Computed values

clean monoclinic HfO2(001) surface, surface Hf atom (bonded to 6 O; 0.7 Å below the adsorbate-free surface's top heavy atom) beside intact adsorbed Mo(CO)6, coverage 0.95 × 10¹⁴ cm⁻² / PBEsol ΔSCF on r²SCAN+rVV10 geometries (remark: its lab check passed, but had no case like this; the surface is metastable, as it has a lower form; a bond of the surface opens; less sure for a transition metal in a compound) / Hf 4f7/2 core-level shift with respect to the substrate line: -0.44 eV